Simulation summary

[PBEsol+D3] CdIn2GeO6 (R-3): formation energy per atom = -1.54 eV per atom
[r2SCAN meta-GGA] ZrSnO4 (I41md, no. 109): V/N = 12.6 Å3/atom
[r2SCAN meta-GGA] InB3Sb2As2 (R3m, no. 160): electronic DOS in a window of about ±0.2 eV centered on the Fermi energy = 0.113 states/eV per atom
[PET-OMat-S (machine-learned potential)] BeHgZn2Te4 (I-4, no. 82): bulk modulus B0 = 43 GPa